[r2SCAN] GdNiSb2 (P4/nmm): hyperbolic bandwidth = 0.00 eV, interband ε_2 averaged over 800–2500 nm = 36
[r2SCAN] Nb4W3Rh (Pmmm): hyperbolic bandwidth = 0.00 eV, interband ε_2 averaged over 800–2500 nm = 62